DFT results

According to PBEsol+DMFT, tetragonal Ru₂InSn in #123 has a largest lasting moment of a d shell in the paramagnet of 0.069 μB, a largest instantaneous moment of a d shell of 1.431 μB and a mass enhancement of the quasiparticles of 1.165. According to DFT-PBEsol, monoclinic ordered Ga₀.₇₅Al₀.₂₅Sb in #6 has a lowest optical phonon at the zone centre (negative if imaginary) of 37.44 cm⁻¹. At the DFT-HSE06 level, In2GeSTe2 in Fmm2 shows a volume of 26.6 Å³/atom. At the DFT-PBEsol level, YSc2InN4 in P4/mmm (+2% biaxial strain in the (001) plane) shows an energy relative to the unstrained cell of 10.85 meV/atom and a mean in-plane stress, positive in tension of 6.872 GPa. According to MS1, orthorhombic Al₂GaBAs₄ in #25 has a formation energy of -0.30 eV/atom. According to SCAN, tetragonal LaTa₂Ge₂ in #139 (remark: doubtful: it includes the strain energy of another functional's geometry) has a formation energy of -0.60 eV/atom. According to DD-RSH-CAM+SOC, Ga2SeS in R3m (+0.5% uniaxial strain along [1-100]) has a theoretical band gap of 2.24 eV. According to rVV10, triclinic ZrAuF₆ in #2 has a volume of 15.5 Å³/atom. According to PET-OMAD-S (machine-learned potential), monoclinic MgZn₄Te₂Se₃ in #8 has a volume of 25.3 Å³/atom. At the AFQMC level, tetragonal BaCa₂PAs in #99 shows a cohesive energy of 3.555 eV/atom. At the DFT-HSE06 level, tetragonal LiHg₂BSe₄ in #82 ((001) biaxial strain, ε = +1.5%) shows a lowest optical phonon at the zone centre (negative if imaginary) of 32.41 cm⁻¹. According to DFT-r2SCAN, triclinic KGaSiSeS₃ in #1 (remark: without LO-TO splitting) has a highest zone-center phonon frequency of 514 cm-1. At the r²SCAN+rVV10 level, tetragonal MgAu₂Se₄ in #88 shows a theoretical band gap of 0.40 eV. According to DFT-r2SCAN, monoclinic Ca₂Sc₂O₅ in #12 has a volume of 12.9 Å³/atom. At the DFT-PBEsol level, cubic NbVMo₂ in #216 shows a phonon-limited resistivity at 300 K of 5.6 μΩ cm. According to DFT-r2SCAN, monoclinic Ag₂GeO₃ in #9 has a formation energy of -0.93 eV/atom. According to DFT-PBEsol, rhombohedral ordered AlP₀.₂₅As₀.₇₅ in #160 has a lowest optical phonon at the zone centre (negative if imaginary) of 58.84 cm⁻¹, a mean electronic relative permittivity of 9.213, a mean lattice thermal conductivity at 300 K of 46.48 W/(m K), a lattice thermal conductivity across the c axis at 300 K of 51.42 W/(m K), a mean lattice thermal conductivity at 300 K with a single isotope of each element of 46.48 W/(m K) and a long-wavelength refractive index (mean over directions) of 3.035. At the MACE-MPA-0 (machine-learned potential) level, KHCl2 in C2/c (remark: doubtful: it relaxed to a cell whose proportions differ from the given one's by over 8%) shows a bulk modulus of 11 GPa. According to LAK, TiTaV2Ge2 in P4mm has a volume of 15.6 Å³/atom. At the CHGNet 0.3.0+D3(BJ) (machine-learned potential) level, cubic CaSiO3 perovskite in Pm-3m (+4.5% biaxial strain in the (110) plane) shows a lowest optical phonon at the zone centre (negative if imaginary) of 56.18 cm⁻¹. According to DFT-HSE06, hexagonal ZrO ([0001], [1-100] shear strain component = +3.6%) has a lowest optical phonon at the zone centre (negative if imaginary) of 193.8 cm⁻¹. At the PBEsol+SOC level, tetragonal NiCo₂Ga₃ in #123 shows a density of states within about 0.2 eV of the Fermi level of 0.526 states/eV per atom. At the PBE0+SOC level, In2Al5As4P3 in R3m (+0.5% biaxial strain in the (0001) plane) shows a theoretical band gap of 2.18 eV. At the DFT-PBEsol level, trigonal GaGeSb in #164 shows a density of states within about 0.2 eV of the Fermi level of 0.074 states/eV per atom, a shear modulus (Hill average) of 30.87 GPa, a Young's modulus (Hill average) of 77.85 GPa, an elastic constant C11 of 96.41 GPa, an elastic constant C12 of 32.13 GPa and an elastic constant C13 of 30.99 GPa. According to DFT-r2SCAN, hexagonal MoPtCu in #187 has a formation energy of -0.13 eV/atom. At the PET-OMAD-S (machine-learned potential) level, rhombohedral Y₃GaAlSb₅ in #160 shows a volume of 35.3 Å³/atom. At the PET-MAD-S 1.6 (machine-learned potential) level, triclinic AlInTeS₅ in #1 (remark: doubtful: this method may have relaxed the cell to another structure than the given one) shows a lowest optical phonon at the zone centre (negative if imaginary) of 52.59 cm⁻¹. At the DFT-HSE06 level, triclinic TlPS₂Se₂ in #1 (remark: doubtful) shows a hole mass (harmonic mean over directions) of 0.726 m_e. At the r²SCAN+rVV10 level, L11 PtAg in #166 shows a density of states within about 0.2 eV of the Fermi level of 0.370 states/eV per atom and a mean Fermi velocity of 9.156 10⁵ m/s. At the r²SCAN+D3(BJ) level, monoclinic MgPb₂I₆ in #12 shows a shortest distance from Mg to its first shell of neighbours of 2.929 Å and a longest distance from Mg to its first shell of neighbours of 2.997 Å. At the DFT-PBEsol level, rhombohedral TeSeO₆ in #148 shows a theoretical smallest direct gap of 1.165 eV. According to PET-MAD-S 1.6 (machine-learned potential), L12 TiRh₃ (+3% axial strain along [111] at fixed cross-section) has an energy relative to the unstrained cell of 15.88 meV/atom and a uniaxial stress, positive in tension of 11.66 GPa.